[r2SCAN+rVV10] CoFeSe2 (space group #115): ρ = 5.61 g cm⁻³, cohesive energy per atom = 4.12 eV atom⁻¹
[r2SCAN+U] Rb2CuNiF6 (space group #127): ρ = 4.92 g cm⁻³
[r2SCAN+rVV10] LiBa2(HF2)F4 (space group #38): ρ = 5.24 g cm⁻³, energy above the lowest-energy combination of other phases = 53 meV atom⁻¹, cohesive energy per atom = 4.89 eV atom⁻¹
[r²SCAN] UCr4C4 (space group I4/m), no spin: ρ = 8.72 g cm⁻³, cohesive energy per atom = 5.63 eV atom⁻¹, electronic density of states at the Fermi level N(E_F) = 0.899 per eV per atom
[r²SCAN] TlPrTe2 (space group #166): ρ = 6.68 g cm⁻³, energy above the lowest-energy combination of other phases = -45 meV atom⁻¹ [experimental value: density 6.76 g/cm³ (α-NaFeO2 type, X-ray density)]
[r2SCAN+rVV10] Cs2CuO2 (space group #135): ρ = 5.32 g cm⁻³, energy above the lowest-energy combination of other phases = 155 meV atom⁻¹, cohesive energy per atom = 3.34 eV atom⁻¹
[r²SCAN] RbK2Pd2Au5 (space group #65): ρ = 8.63 g cm⁻³, cohesive energy per atom = 3.01 eV atom⁻¹, electronic density of states at the Fermi level N(E_F) = 0.23 per eV per atom
[r²SCAN] TeO2 (space group P21/c): ρ = 5.19 g cm⁻³, energy above the lowest-energy combination of other phases = 39 meV atom⁻¹, cohesive energy per atom = 3.67 eV atom⁻¹ [experimental value: TeO2 (P41212): cohesive energy 241.8 kcal/mol; TeO2 (α (paratellurite), P41212): density 6 g/cm³ (single crystal)]
[r²SCAN] ReIrSi3 (space group #54): ρ = 10.76 g cm⁻³, energy above the lowest-energy combination of other phases = 43 meV atom⁻¹, cohesive energy per atom = 6.24 eV atom⁻¹
[vdW-DF-cx] Ca2PaN2 (space group #164): ρ = 5.88 g cm⁻³, electronic density of states at the Fermi level N(E_F) = 0.658 per eV per atom
[r²SCAN] RaMn2ReO6 (space group P1): ρ = 6.66 g cm⁻³, energy above the lowest-energy combination of other phases = 108 meV atom⁻¹, cohesive energy per atom = 5.34 eV atom⁻¹
[r2SCAN+D4] Bi2O2S (bismuth oxysulphide) (space group #164): ρ = 8.74 g cm⁻³, energy above the lowest-energy combination of other phases = 43 meV atom⁻¹
[r²SCAN] K2CO3 (space group Fmm2): ρ = 2.04 g cm⁻³, energy above the lowest-energy combination of other phases = 49 meV atom⁻¹, cohesive energy per atom = 4.84 eV atom⁻¹ [experimental value: K2CO3 (P21/c): density 2.43 g/cm³ (298 K)]
[r2SCAN+rVV10] Rb2ZrO3 (space group P-62m): ρ = 5.13 g cm⁻³, energy above the lowest-energy combination of other phases = 139 meV atom⁻¹, cohesive energy per atom = 5.27 eV atom⁻¹
[r²SCAN] Ti2Mn3Ge3O (space group #193): ρ = 6.34 g cm⁻³, energy above the lowest-energy combination of other phases = 214 meV atom⁻¹, cohesive energy per atom = 4.41 eV atom⁻¹, electronic density of states at the Fermi level N(E_F) = 0.55 per eV per atom
[r2SCAN+U] Li2CrO4 (dilithium chromate) (space group #227): ρ = 3.18 g cm⁻³, energy above the lowest-energy combination of other phases = 23 meV atom⁻¹ [experimental value: Li2CrO4 (phenacite structure, R-3): density 2.426 g/cm³]